DFT results

We ran HSE06 on H-decorated P_C near the interface of SiO2 on 4H-SiC(11-20) (d = 2.1 Å into 4H-SiC from interface 1) (remark: one site in one model; its depth differs with its charge; not checked against measurements) and found that its detachment energy of hydrogen as a free atom, with the charge state staying at +1 is 1.93 eV.